crystal  space group  case  method  remark  result  expt.
trigonal Cr2Mo4Nb3  P-3m1  -  MACE-MPA-0 (machine-learned potential)  without LO-TO splitting  maximum zone-center phonon frequency (no LO-TO splitting) 260 cm-1  -
monoclinic C2H6Cd  P21/c  -  r2SCAN+D3(BJ)  -  harmonic average of the effective mass of holes over crystal directions 1.371 m_e  -
orthorhombic CaOPdS2  Cmcm  -  MACE-MPA-0 (machine-learned potential)  -  formation energy -1.07 eV per atom  -
Ta2Nb2VC5  R3m  +1.5% biaxial strain in the (0001) plane, other dimensions held  r²SCAN  -  DOS within ~0.2 eV of E_F 0.378 states/eV per atom; average in-plane normal stress (+ tensile, − compressive) 10.36 GPa  -
monoclinic ordered Mg0.5Zn0.5S0.5Se0.5  Pm  biaxial ε_∥ = +0.8%, (001) plane  GGA-PBEsol  -  low-frequency dielectric constant 8.4  -
C  Fd-3m  -  HSE  -  calculated bandgap 5.31 eV  band gap = 5.3 eV (diamond, 0 K)
orthorhombic CoCu6  Fmmm  -  GGA-PBEsol  without LO-TO splitting  maximum zone-center phonon frequency (no LO-TO splitting) 274 cm-1  -
W2SSeTe2  P3m1  -  r2SCAN+D3(BJ)  -  length of lattice vector a 3.379 Å; lattice parameter c 13.46 Å; density 9.157 g cm⁻³; mean distance to the closest neighbouring atom 2.561 Å  -
rhombohedral AsGa2O6P  R3m  -  GGA-PBEsol  -  calculated bandgap 2.08 eV  -
Bi2YInO6  Pc  -  PET-OMat-S (machine-learned potential)  -  atomic volume 15.1 Å^3/atom  -
MnAl2TiO6  R3  -1% biaxial strain in the (0001) plane  r²SCAN  not the ground state  calculated bandgap 1.55 eV  -
S  P3221  -  rev-vdW-DF2  doubtful: it relaxed to a cell whose proportions differ from the given one's by over 8%  calculated E_g^dir 1.884 eV  -